DFT results

Compound  Case  Method  Remark  Result
low-density a-InGaZnO4 (ρ = 4.75 g/cm³)  O atom (neighbours Ga at 1.83 Å (which has 4 O), Zn at 2.00 Å (4 O), In at 2.06 Å (5 O)), defect-free, melt-quenched sample 7, broadened by 1 eV, energy scale aligned to the experimental peak of ZnO  r2SCAN with a full core hole  such values missed their lab check; a learned potential made the glass  O K-edge XANES onset energy at σ = 0.25 Mb 531.98 eV; O K-edge absorption centroid position in the 528–548 eV window 538.42 eV; photon energy of the 1st of 4 absorption maxima at the oxygen K edge 535.2 eV; position of the 2nd of 4 oxygen K-edge absorption peaks 537.7 eV; energy position of peak 3 of 4 in the O K-edge absorption spectrum 544.5 eV; photon energy of the 4th of 4 absorption maxima at the oxygen K edge 547.1 eV
amorphous In-Ga mixed oxide with a molar In-to-Ga ratio of 1:2  O atom (neighbours Ga at 1.80 Å (which has 4 O), Ga at 1.88 Å (4 O), In at 2.13 Å (5 O); 1.42 Å from the defect) at an O vacancy (charge +2; the missing O was bonded to 1 In and 2 Ga; nearest metals Ga at 1.7 Å, Ga at 1.9 Å, In at 2.2 Å, In at 3.2 Å and Ga at 3.5 Å), convolved with a 1 eV broadening function, energies calibrated on the observed peak of ZnO  r2SCAN with a full core hole  such values missed their lab check; a learned potential made the glass  O K-edge XANES onset energy at σ = 0.25 Mb 532.39 eV; O K-edge absorption centroid position in the 528–548 eV window 538.84 eV; photon energy of the 1st of 3 absorption maxima at the oxygen K edge 534.4 eV; position of the 2nd of 3 oxygen K-edge absorption peaks 536.6 eV; energy position of peak 3 of 3 in the O K-edge absorption spectrum 539.1 eV
amorphous In-Zn mixed oxide with a molar In-to-Zn ratio of 1:5  O atom (neighbours Zn at 1.96 Å (which has 4 O), Zn at 1.98 Å (4 O), Zn at 2.06 Å (5 O), In at 2.23 Å (6 O)), defect-free, melt-quenched sample 3, broadened by 1 eV, energy scale aligned to the experimental peak of ZnO  r2SCAN with half a core hole  such values missed their lab check; a learned potential made the glass  O K-edge XANES onset energy at σ = 0.25 Mb 531.65 eV; O K-edge absorption centroid position in the 528–548 eV window 538.52 eV; photon energy of the 1st of 2 absorption maxima at the oxygen K edge 534.1 eV; position of the 2nd of 2 oxygen K-edge absorption peaks 536.6 eV
amorphous In-Ga mixed oxide with a molar In-to-Ga ratio of 2:1  O atom (neighbours Ga at 2.00 Å (which has 5 O), In at 2.09 Å (5 O), In at 2.16 Å (6 O), In at 2.44 Å (7 O)), defect-free, melt-quenched sample 2, broadened by 1 eV, energy scale aligned to the experimental peak of ZnO  r2SCAN with a full core hole  such values missed their lab check; a learned potential made the glass  O K-edge XANES onset energy at σ = 0.25 Mb 531.63 eV; O K-edge absorption centroid position in the 528–548 eV window 538.63 eV; photon energy of the 1st of 3 absorption maxima at the oxygen K edge 533.8 eV; position of the 2nd of 3 oxygen K-edge absorption peaks 539.7 eV; energy position of peak 3 of 3 in the O K-edge absorption spectrum 545.4 eV